Computed values

r2SCAN+U run on ZnCuAg2Ba2F14 in C2/c, No. 15 finished: energy above hull = 43 meV/atom, density = 5.36 g/cm³